crystal & space group & system & method & remark & result \\
\hline
CaPd6In6 & C2/m & neutral Pd vacancy (site 1 of 2), 26-atom cell, from the pure elements & PBEsol & - & formation energy 1.61 eV \\
Al₂SrP₂ & #194 & neutral V_P, 40-atom cell, from the pure elements & r²SCAN & - & formation energy 3.87 eV \\
MnCrY₂O₆(010) & #14 & 5.6 Å film & r2SCAN+rVV10 & not the ground state; doubtful: it includes the strain energy of another functional's geometry & surface energy 1.61 J/m² \\
AgYBaSe₃(110) & #63 & 8.1 Å film & HSE06 & - & electron affinity 2.55 eV \\
Sn₂HfSe₆ & #164 & neutral V_Se (site 1 of 3), 36-atom cell & HISS & doubtful: the moment doesn't fit the electron count, so bands are partly filled on this k-mesh & calculated widest gap near the Fermi level 0.464 eV; calculated gap between filled and empty levels 0.000 eV; net spin moment of the cell 1.5 μB; largest spin moment on one atom 0.160 μB \\
SnPb₃MgS₅(11-20) & #160 & 4.0 Å film & HSE06 & - & electron affinity 2.70 eV \\
CuAuMg₄ & #97 & neutral Au_Mg, 48-atom cell, from the pure elements & r²SCAN & - & formation energy -0.19 eV \\
Pd3TlH & Pm-3m & neutral Pd vacancy, 40-atom cell, from the pure elements & PBEsol & - & formation energy 0.90 eV \\